Simulation summary

DFT (r2SCAN) predicts that O$_5$Ra$_2$Sc$_2$ (Pbam) has an electronic permittivity by r2SCAN of 4.14.
r2SCAN+U gives MgMo$_2$O$_5$ (Cmcm) an energy of formation of -2.21 eV per atom.